formula  symmetry  functional  compression modulus [GPa]
Nb2Cu3Ni  P63/mmc, #194  MACE-MPA-0 (machine-learned potential)  172